Simulation summary

Within EAM (force field), monoclinic Co₃NiCu₄ (C2, No. 5) is found to have a compression modulus of 141 GPa. Within DFT (PBEsol), baddeleyite (ZrO₂) is found to have a GH of 90.96 GPa, an E_Hill of 233.9 GPa, a ν_VRH of 0.286, a speed of sound (longitudinal, polycrystalline) of 7.191 km/s and a vt (polycrystal) of 3.938 km/s. As measured, ZrO2 (P21/c) has a shear modulus of 96.3 GPa (monoclinic, polycrystal, 298 K), a Young's modulus of 240 GPa (monoclinic, ceramic) and a Poisson's ratio of 0.3 (monoclinic, ceramic). As measured, ZrO2 (phase not stated) has a longitudinal speed of sound of 7020 m/s (ceramic, sample density 5.70 g/cm3) and a transverse speed of sound of 3660 m/s (ceramic, sample density 5.70 g/cm3). monoclinic Cu₂CdSnO₄ (C2/m, No. 12) (-0.75% (001) biaxial strain) was studied in DFT (PBE), where its E_strain equals 1.268 meV per atom and its avg. in-plane stress (+ = tension) equals -1.601 GPa. Within rSCAN, orthorhombic Mo₃ReTe₈ (Pmm2, No. 25) is found to have an average DOS within approximately ±0.4 eV of the Fermi level of 0.221 states/eV per atom. Within DFT (PBEsol), orthorhombic KTiOSe (Pmm2, No. 25) (-0.75% (100) biaxial strain) is found to have a cell length a of 3.500 Å, a cell length b of 4.215 Å, a cell parameter along the c axis of 6.186 Å, a calculated density of 3.310 g/cm³, an average nearest-neighbor distance of 2.229 Å and a shortest O–X distance (X in the first shell) of 1.914 Å. rhombohedral BaGeF₆ (R-3m, No. 166) (+0.8% (0001) biaxial strain) was studied in MACE-MPA-0 (machine-learned potential), where its softest optical mode frequency at q = 0 (negative if unstable) equals 36.42 1/cm. Y2F3Cl3 (P-6m2) was studied in DFT (PBEsol), where its calculated bandgap equals 4.1 eV. MgCd2HgSe4 (Pmm2) (-3% uniaxial strain along [010]) was studied in DFT (PBE), where its CBM effective mass equals 0.06 m_0. Within PET-MAD-S 1.6 (machine-learned potential), orthorhombic PdAuSn₈ (C222, No. 21) (+1.6% strain along [010], no Poisson relaxation) is found to have an E_strain of 1.445 meV per atom and a uniaxial stress (tension positive) of 1.146 GPa. Mg2SnZnO4 (I4mm) was studied in r2SCAN meta-GGA, where its V/N equals 12 A^3/atom. delafossite CuInO2 (R-3m) (+2.25% biaxial strain in the (11-20) plane) was studied in PW91, where its E_strain equals 10.48 meV per atom and its avg. in-plane stress (+ = tension) equals 5.350 GPa. orthorhombic SnO₂ (Pbca, No. 61) was studied in DFT (PBEsol), where its calculated min. direct gap equals 1.212 eV. Measurements on SnO2 (rutile, P42/mnm) find a band gap of 3.7 eV (0 K). orthorhombic Sc₃GaN₄ (Cmmm, No. 65) was studied in DFT (PBEsol), where its compression modulus equals 211 GPa. Within PET-MAD-S 1.6 (machine-learned potential), orthorhombic TiZrGe (Cmcm, No. 63) (-1.2% (001) biaxial strain) is found to have an E_strain of 3.519 meV per atom and an avg. in-plane stress (+ = tension) of -2.628 GPa. Within PBE0, monoclinic InGaScAlO₆ (Cm, No. 8) ((001)-plane biaxial strain: +2.4%, cell clamped out of plane) is found to have a calculated bandgap of 5.0 eV. Within DFT (PBE), monoclinic SnSi₃O₈ (C2/m, No. 12) is found to have a shortest Si–X distance (X in the first shell) of 1.773 Å and a largest Si–ligand distance in the first coordination shell of 1.908 Å. Within vdW-DF-C09, Sn2GeSiO8 (Pmmm) (+0.8% uniaxial strain along [100]) is found to have a calculated bandgap of 0.6 eV. rhombohedral GaAlPAs (R3m, No. 160) was studied in GW (G0W0 from PBEsol), where its calculated bandgap equals 2.1 eV. CdCr₂S₄ thiospinel was studied in PW91, where its calculated bandgap equals 0.6 eV. Measurements on it find an optical gap of 1.6 eV (spinel, 298 K). Within PBE+D3(BJ), monoclinic TaSbSe₅ (Pm, No. 6) (1 GPa) is found to have a V/N of 29 A^3/atom. Within r2SCAN meta-GGA, orthorhombic WTiC (Pna2₁, No. 33) is found to have a calculated density of 10.77 g/cm³, an average nearest-neighbor distance of 2.104 Å, a cell length a of 5.242 Å, a cell length b of 6.036 Å, a cell parameter along the c axis of 4.751 Å and an average distance from the Ti site to its 3 nearest neighbors of 2.122 Å. monoclinic Nb₂TiWO₈ (Cm, No. 8) was studied in DFT (PBE), where its calculated bandgap equals 0.0 eV. tetragonal In₂Ga₂Al₃P₇ (I-4m2, No. 119) was studied in DFT (PBEsol), where its cell length a equals 3.940 Å, its cell parameter along the c axis equals 39.04 Å, its calculated density equals 3.653 g/cm³ and its average nearest-neighbor distance equals 2.393 Å. Within PBE+D3(BJ), orthorhombic InGaAlP₃ (Imm2, No. 44) (+1% (001) biaxial strain) is found to have an E_strain of 1.493 meV per atom and an avg. in-plane stress (+ = tension) of 1.118 GPa.